Calculated properties

CeCdV2O8 [I-4m2] | r2SCAN | density-of-states mass of conduction electrons 42 m_e | electron effective density of states (Nc) at 300 K 6.7e+21 cm^-3 | spacing of the two lowest CBs 0.00 eV | effective hole mass 4.7 m_e | valence band DOS mass 6.5 m_e | hole effective density of states (Nv) at 300 K 4.2e+20 cm^-3
SnSe [R3m] | r2SCAN+rVV10 | density-of-states mass of conduction electrons 0.79 m_e | electron effective density of states (Nc) at 300 K 1.8e+19 cm^-3 | spacing of the two lowest CBs 0.94 eV | effective hole mass 0.12 m_e | valence band DOS mass 0.79 m_e | hole effective density of states (Nv) at 300 K 1.8e+19 cm^-3 [experiment: SnSe (orthorhombic, distorted NaCl, Pnma): hole mass = 0.15 m_e]
SrPbHg₂F₈ [I4̄m2] | r2SCAN | density-of-states mass of conduction electrons 2.3 m_e | electron effective density of states (Nc) at 300 K 8.7e+19 cm^-3 | spacing of the two lowest CBs 1.66 eV | effective hole mass 3.2 m_e | valence band DOS mass 5.9 m_e | hole effective density of states (Nv) at 300 K 3.6e+20 cm^-3
RbVP₂S₇ [C2] | r2SCAN+rVV10 | density-of-states mass of conduction electrons 8.9 m_e | electron effective density of states (Nc) at 300 K 6.7e+20 cm^-3 | splitting between the lowest CB and the next like-spin CB 0.94 eV | effective hole mass 6.0 m_e | valence band DOS mass 4.2 m_e | hole effective density of states (Nv) at 300 K 2.2e+20 cm^-3
BaLa2O4 [Cmcm] | r2SCAN | density-of-states mass of conduction electrons 0.79 m_e | electron effective density of states (Nc) at 300 K 1.8e+19 cm^-3 | spacing of the two lowest CBs 0.29 eV | effective hole mass 2.0 m_e | valence band DOS mass 4.4 m_e | hole effective density of states (Nv) at 300 K 2.3e+20 cm^-3
CsRbSnSe3 [C2/m] | r2SCAN+rVV10 | density-of-states mass of conduction electrons 1.3 m_e | electron effective density of states (Nc) at 300 K 3.5e+19 cm^-3 | spacing of the two lowest CBs 0.08 eV | effective hole mass 1.6 m_e | valence band DOS mass 5.2 m_e | hole effective density of states (Nv) at 300 K 2.9e+20 cm^-3
Tl₂Zn(H₂P₂O₇)₂·2H₂O [P1̄] | r2SCAN | density-of-states mass of conduction electrons 1.6 m_e | electron effective density of states (Nc) at 300 K 5.1e+19 cm^-3 | spacing of the two lowest CBs 0.00 eV | effective hole mass 5.1 m_e | valence band DOS mass 8.4 m_e | hole effective density of states (Nv) at 300 K 6.1e+20 cm^-3
K₂Pb₃F₈ [C2/m] | r2SCAN | density-of-states mass of conduction electrons 0.74 m_e | electron effective density of states (Nc) at 300 K 1.6e+19 cm^-3 | spacing of the two lowest CBs 1.42 eV | effective hole mass 7.0 m_e | valence band DOS mass 11 m_e | hole effective density of states (Nv) at 300 K 8.8e+20 cm^-3
C₈H₈N₂O₄ [P1̄] | r2SCAN+rVV10 | density-of-states mass of conduction electrons 4.3 m_e | electron effective density of states (Nc) at 300 K 2.3e+20 cm^-3 | spacing of the two lowest CBs 0.36 eV | effective hole mass 17 m_e | valence band DOS mass 14 m_e | hole effective density of states (Nv) at 300 K 1.3e+21 cm^-3
Ag₈SiS₆ [Pna2₁] | r2SCAN | density-of-states mass of conduction electrons 0.24 m_e | electron effective density of states (Nc) at 300 K 3e+18 cm^-3 | spacing of the two lowest CBs 0.91 eV | effective hole mass 2.6 m_e | valence band DOS mass 2.5 m_e | hole effective density of states (Nv) at 300 K 1e+20 cm^-3
Rb₂In₂As₂O₇ [P3̄m1] | r2SCAN | density-of-states mass of conduction electrons 0.90 m_e | electron effective density of states (Nc) at 300 K 2.1e+19 cm^-3 | spacing of the two lowest CBs 0.94 eV | effective hole mass 8.1 m_e | valence band DOS mass 20 m_e | hole effective density of states (Nv) at 300 K 2.2e+21 cm^-3
K4CePu3O12 [P-1] | r2SCAN | density-of-states mass of conduction electrons 11 m_e | electron effective density of states (Nc) at 300 K 9.3e+20 cm^-3 | splitting between the lowest CB and the next like-spin CB 0.04 eV | separation between Ec↑ and Ec↓ 0.33 eV | effective hole mass 4.7 m_e | valence band DOS mass 2.7 m_e
LiTlUTe₃ [Cmcm] | r2SCAN+rVV10 | density-of-states mass of conduction electrons 8.0 m_e | electron effective density of states (Nc) at 300 K 5.6e+20 cm^-3 | splitting between the lowest CB and the next like-spin CB 0.00 eV | effective hole mass 1.9 m_e | valence band DOS mass 2.4 m_e | hole effective density of states (Nv) at 300 K 9.4e+19 cm^-3
Sr₆As₂PN [P2₁/c] | r2SCAN+rVV10 | density-of-states mass of conduction electrons 0.21 m_e | electron effective density of states (Nc) at 300 K 2.5e+18 cm^-3 | spacing of the two lowest CBs 0.55 eV | effective hole mass 2.3 m_e | valence band DOS mass 4.4 m_e | hole effective density of states (Nv) at 300 K 2.3e+20 cm^-3
BiMn₂O₂(AsO₄) [Pnma] | r2SCAN+U | density-of-states mass of conduction electrons 2.2 m_e | electron effective density of states (Nc) at 300 K 8.1e+19 cm^-3 | splitting between the lowest CB and the next like-spin CB 0.00 eV | effective hole mass 2.5 m_e | valence band DOS mass 3.3 m_e | hole effective density of states (Nv) at 300 K 1.5e+20 cm^-3
RbF·H₂O [Pnma] | r2SCAN | density-of-states mass of conduction electrons 0.51 m_e | electron effective density of states (Nc) at 300 K 9.1e+18 cm^-3 | spacing of the two lowest CBs 2.00 eV | effective hole mass 18 m_e | valence band DOS mass 18 m_e | hole effective density of states (Nv) at 300 K 1.9e+21 cm^-3
Li4Tb3ErS8 [R-3m] | r2SCAN | density-of-states mass of conduction electrons 0.83 m_e | electron effective density of states (Nc) at 300 K 1.9e+19 cm^-3 | spacing of the two lowest CBs 0.02 eV | effective hole mass 0.96 m_e | valence band DOS mass 2.7 m_e | hole effective density of states (Nv) at 300 K 1.1e+20 cm^-3
CsScCrCl₆ [C2] | r2SCAN+U+rVV10 | density-of-states mass of conduction electrons 9.0 m_e | electron effective density of states (Nc) at 300 K 6.8e+20 cm^-3 | splitting between the lowest CB and the next like-spin CB 0.41 eV | separation between Ec↑ and Ec↓ 0.48 eV | valence band DOS mass 13 m_e | hole effective density of states (Nv) at 300 K 1.1e+21 cm^-3
RbNa₂AgBr₄ [Cmcm] | r2SCAN+rVV10 | density-of-states mass of conduction electrons 0.37 m_e | electron effective density of states (Nc) at 300 K 5.7e+18 cm^-3 | spacing of the two lowest CBs 0.61 eV | effective hole mass 2.3 m_e | valence band DOS mass 4.6 m_e | hole effective density of states (Nv) at 300 K 2.5e+20 cm^-3
PbAlPuO6 [P-31c] | r2SCAN | density-of-states mass of conduction electrons 12 m_e | electron effective density of states (Nc) at 300 K 1.1e+21 cm^-3 | splitting between the lowest CB and the next like-spin CB 0.00 eV | effective hole mass 1.6 m_e | valence band DOS mass 2.5 m_e | hole effective density of states (Nv) at 300 K 1e+20 cm^-3
tetragonal CsPb₂Br₅ | r2SCAN+rVV10 | density-of-states mass of conduction electrons 1.0 m_e | electron effective density of states (Nc) at 300 K 2.7e+19 cm^-3 | spacing of the two lowest CBs 0.27 eV | effective hole mass 2.2 m_e | valence band DOS mass 6.5 m_e | hole effective density of states (Nv) at 300 K 4.1e+20 cm^-3
Mn₃O₂F₄ [P4₂/mnm] | r2SCAN+U | density-of-states mass of conduction electrons 12 m_e | electron effective density of states (Nc) at 300 K 1.1e+21 cm^-3 | splitting between the lowest CB and the next like-spin CB 0.00 eV | effective hole mass 5.0 m_e | valence band DOS mass 6.1 m_e | hole effective density of states (Nv) at 300 K 3.7e+20 cm^-3
RbK₂AgF₆ [P2₁/c] | r2SCAN | density-of-states mass of conduction electrons 12 m_e | electron effective density of states (Nc) at 300 K 1e+21 cm^-3 | splitting between the lowest CB and the next like-spin CB 0.00 eV | separation between Ec↑ and Ec↓ 4.28 eV | effective hole mass 8.4 m_e | valence band DOS mass 10 m_e
MgZnGeO₄ [P4₁22] | r2SCAN | density-of-states mass of conduction electrons 0.31 m_e | electron effective density of states (Nc) at 300 K 4.4e+18 cm^-3 | spacing of the two lowest CBs 1.67 eV | effective hole mass 2.4 m_e | valence band DOS mass 4.5 m_e | hole effective density of states (Nv) at 300 K 2.4e+20 cm^-3